DFT results

1. trigonal Ba₃NiNb₂O₉ (barium nickel niobate) (P3̄m1, No. 164), (011̄2) surface plane: DFT-r2SCAN specific surface energy 0.9 J/m^2
2. rhombohedral Bi₂GeTe₄ (R3m, No. 160): r²SCAN+D4 shear modulus μ 19 GPa, E-modulus 48 GPa
3. rhombohedral Ge₃Te₄ (R3̄m, No. 166): DFT-r2SCAN density 6.16 g/cm³, signed distance to the hull of all other phases (positive above) 47 meV atom⁻¹, crystal binding energy relative to isolated atoms 2.97 eV atom⁻¹, DOS at EF 0.62 per eV per atom
4. HgBeTe2 (I-42d): DD-r²SCANH with spin-orbit coupling bandgap difference (lowest direct − fundamental, DD-r2SCANH) 0.00 eV
5. monoclinic As₃Se₂ (C2/m, No. 12), (001) surface plane: rev-vdW-DF2 IP 5.1 eV
6. orthorhombic InBF₄ (indium(I) tetrafluoroborate) (Pnma, No. 62), (210) surface plane: r²SCAN+rVV10 specific surface energy 0.2 J/m^2
7. Zr5Sb3 (P63/mcm), (11-22) surface: DFT-r2SCAN workfunction 3.7 eV
8. tetragonal Nd₅Ni₂Bi (I4/mcm, No. 140), (001) surface plane: DFT-r2SCAN workfunction 3.6 eV
9. orthorhombic MgZr₃N (Cmcm, No. 63), (021) surface plane: DFT-r2SCAN specific surface energy 1.7 J/m^2
10. rhombohedral Gd₇FeSc₈O₁₆ (R3̄m, No. 166): DFT-r2SCAN V/N 17 Å³/atom
11. chalcopyrite silver gallium sulfide: DFT-r2SCAN computed lowest direct bandgap 1.57 eV; vs measured: band gap 2.73 eV
12. orthorhombic LaGaOSe₂ (Pca2₁, No. 29): DD-r²SCANH with spin-orbit coupling computed energy gap 2.8 eV
13. orthorhombic La₄IrTe₃ (Cmmm, No. 65): r²SCAN+rVV10 formation energy from the elements -1.6 eV atom⁻¹
14. Ca2PO3N (Pnma): QSGW with the vertex bandgap Eg (QSGW + vertex) 7.54 eV, Eg^dir (QSGW + vertex) 7.54 eV
15. tetragonal NaMg₄(AsO₄)₃ (I4̄2d, No. 122): DFT-HSE06 computed energy gap 5.7 eV
16. orthorhombic YInTe₃ (Cmc2₁, No. 36), (010) surface plane, slab: large: the study of adsorption in HSE06+D4 (starting from r²SCAN+rVV10's structures) CO adsorption energy (HSE06+D4) -0.13 eV